DFT results

TiMoAl6 (P4/mmm, no. 123) / DFT (r2SCAN) / E_f: -0.40 eV atom⁻¹
K2AgCuCl6 (C2/m, no. 12) / r2SCAN+U+rVV10 / Ag 4d contribution to N(EF) in states per eV per Ag atom: 0.33 / Cu 3d contribution to N(EF) in states per eV per Cu atom: 0.099 / Cl 3p contribution to N(EF) in states per eV per Cl atom: 0.14
LuTaO4 (I41/a) / r2SCAN+SOC / energy separation of the spin-split valence bands: 0.00 meV / valence-band linear Rashba/Dresselhaus spin-splitting coefficient: 0.00 eV Å / spin splitting of the conduction band: 0.00 meV / k-linear conduction-band spin-splitting coefficient: 0.00 eV Å
Bi2MnBr8 (C2/m) / r2SCAN+U+rVV10 / electron effective mass for density of states calculations: 0.50 m_0 / effective density of states in the conduction band at 300 K: 8.8e+18 cm⁻³ / energy of the next same-spin conduction band above the lowest conduction band: 0.22 eV / absolute energy difference between the majority- and minority-spin conduction band edges: 0.05 eV / effective hole mass: 2.1 m_0 / density-of-states mass md* for holes: 2.6 m_0
Fe14IrGa (Cmmm, no. 65) / DFT (r2SCAN) / iron 3d occupation number per atom: 6.7 / centroid of the occupied Fe 3d PDOS (EF = 0): -2.50 eV / iridium 5d occupation number per atom: 8.1 / centroid of the occupied Ir 5d PDOS (EF = 0): -3.53 eV / gallium 4s occupation number per atom: 1.3 / centroid of the occupied Ga 4s PDOS (EF = 0): -7.80 eV
Ca2GaN (P21/m) / DFT (r2SCAN) / DOS(EF): 0.33 per eV per atom
LiV4OF11 (P1, no. 1) / r2SCAN+U / magnetic moment: 0.47 μB per atom
Rb2BaPb2S4 (C2/m, no. 12) / r2SCAN+rVV10 / E_f: -1.25 eV atom⁻¹